DFT results

crystal & case & method & remark & result \\
\hline
bare Si(100), with buckled dimers (p(2×2)) & one impact of a neutral 5 eV H atom, incident along the normal, on a line that passes 1.79 Å from Si at the top and 0.84 Å from Si 1.4 Å below the top, slab at 0 K, depths below the host's highest atom, negative above it & r²SCAN molecular dynamics & the total energy wasn't well conserved; one trajectory, not a mean & E_kin of the projectile at 104.1 fs 2.39 eV \\
bare Pt(111) & one impact of a neutral 4 eV Xe atom, incident at 45° from the normal, on a line that passes 1.17 Å from Pt at the top and 1.94 Å from Pt at the top, slab at 0 K, depths below the host's highest atom, negative above it & r²SCAN molecular dynamics & one trajectory, not a mean & E_kin of the projectile at 149.3 fs 1.71 eV; E_kin of the projectile at 179.3 fs 1.87 eV; E_kin of the projectile at 215.3 fs 2.24 eV; E_kin of the projectile at 251.3 fs 2.39 eV; E_kin of the projectile at 323.3 fs 2.38 eV; E_kin of the projectile at 359.3 fs 2.34 eV \\
bare W(100) & one impact of a neutral 25 eV He atom, incident along the normal, on a line that passes 0.35 Å from W 1.5 Å below the top and 1.87 Å from W 3.1 Å below the top, slab at 0 K, depths below the host's highest atom, negative above it & r²SCAN molecular dynamics & one trajectory, not a mean & E_kin of the projectile at 0.4 fs 24.89 eV; E_kin of the projectile at 2.3 fs 24.63 eV; E_kin of the projectile at 4.1 fs 24.01 eV; E_kin of the projectile at 6.1 fs 22.77 eV; E_kin of the projectile at 8.1 fs 21.07 eV; E_kin of the projectile at 10.2 fs 9.83 eV \\
bare Mo(110) slab & one impact of a neutral 15 eV Ar atom, target at 0 K, bombarded at normal incidence, line of incidence 0.87 Å from Mo in the surface plane and 0.84 Å from Mo 2.1 Å beneath it, depth zero at the highest host atom, negative on the vacuum side & r²SCAN molecular dynamics & one trajectory, not a mean & E_kin of the projectile at 49.4 fs 4.16 eV; E_kin of the projectile at 63.6 fs 4.91 eV; E_kin of the projectile at 76.3 fs 5.90 eV; E_kin of the projectile at 88.3 fs 6.26 eV; E_kin of the projectile at 111.8 fs 6.45 eV; E_kin of the projectile at 123.4 fs 6.46 eV \\
fluorinated m-HfO2(-111) (18.3 F/nm²) & one impact of a neutral 35 eV Ar atom, incident along the normal, aimed at a point 0.1 Å from the middle of the widest gap between the top atoms, on a line that passes 1.73 Å from F 1.0 Å above the top and 1.85 Å from F 0.3 Å above the top, slab at 0 K, depths below the host's highest atom, negative above it & r²SCAN molecular dynamics & one trajectory, not a mean & E_kin of the projectile at 32.2 fs 11.47 eV; E_kin of the projectile at 40.4 fs 12.55 eV; E_kin of the projectile at 49.1 fs 10.87 eV; E_kin of the projectile at 58 fs 11.00 eV; E_kin of the projectile at 67 fs 10.98 eV; E_kin of the projectile at 75.9 fs 10.94 eV \\
graphite (0001) & one impact of a neutral 14 eV Ar atom, incident angle 45° (0° = normal), undeflected path 2.00 Å from one C and 1.01 Å from a second, both in the top layer, sample at 0 K, depths referenced to the topmost host atom, negative outward & r²SCAN molecular dynamics & one trajectory, not a mean & E_kin of the projectile at 1.3 fs 14.03 eV; E_kin of the projectile at 9.2 fs 13.95 eV; E_kin of the projectile at 17.2 fs 13.51 eV; E_kin of the projectile at 25.3 fs 12.02 eV; E_kin of the projectile at 34.4 fs 8.39 eV; E_kin of the projectile at 38.6 fs 6.80 eV \\